1. TaAs (I41md): r2SCAN+rVV10 formation energy -0.66 eV per atom
2. orthorhombic perovskite strontium molybdenum trioxide (No. 74): DFT (r2SCAN) formation energy -2.64 eV per atom; vs experiment: SrMoO3 (Pm-3m): formation enthalpy -306 kcal/mol (298 K)
3. SrHf2CoP4 (Cmmm): DFT (r2SCAN) formation energy -1.06 eV per atom
4. Ga2IrO6 (No. 18): DFT (r2SCAN) formation energy -1.37 eV per atom